Simulation summary

an O vacancy near the interface of SiO2 on Ge(001), 0.7 Å into the amorphous SiO2 from interface 2, at a site bonded to 1 Ge + 1 Si by HISS (remark: one site in one model; shallow levels aren't counted) → defect charge stable across the Ge bandgap 0.00 e